Within PBE, a neutral O vacancy (4-fold site) in CaPtO3 (Cmcm) (30-atom cell, from the pure elements) is found to have a formation enthalpy of 2.66 eV.
Within PBEsol, the neutral point defect Vac_In in InPt6Sb (P4/mmm, tetragonal) (pure-element reservoirs, 32-atom supercell) (remark: doubtful: it includes the strain energy of another functional's geometry) is found to have a formation enthalpy of 3.37 eV.
The neutral point defect Te_Cd in ordered Cd0.5Hg0.5Te (R3m, rhombohedral) (pure-element reservoirs, 28-atom supercell) was studied in PBE, where its formation enthalpy equals 2.06 eV.
The neutral point defect H_i in B1 yttrium monoarsenide (supercell of 32 atoms, under yttrium-rich conditions) was studied in WC (remark: doubtful: it includes the strain energy of another functional's geometry), where its formation enthalpy equals 0.66 eV.